Computed values

rev-vdW-DF2 run on SiH2Cl2 adsorbed on Co/Si-terminated CoSi(100) precovered with 1.9 (EtCp) per nm², periodic surface cell of 1.56 square nanometres (remark: it may split as it lands) finished: minimum adsorbate–surface Si–Co distance = 2.19 Å, minimum adsorbate–surface H–Co distance = 1.53 Å, minimum adsorbate–surface Cl–Co distance = 2.38 Å, longest intra-adsorbate Cl-Si bond length = 2.29 Å, longest intra-adsorbate Si-H bond length = 1.87 Å